Simulation summary

Calculations on a sheet of SnGeSSe3 with PBEsol+D3 (remark: doubtful: it includes the strain energy of another functional's geometry) yield an energy of mixing from Sn2SSe3 and Ge2SSe3 as such sheets of 13.18 meV/atom.